ZnCa₂O₃ in No. 164 / LC-ωPBE / calculated electronic band gap: 10.2 eV
AgLi₃H₄Se₄ in No. 3 / DFT-LDA / direction-averaged hole mass m_h (harmonic mean): 0.659 m₀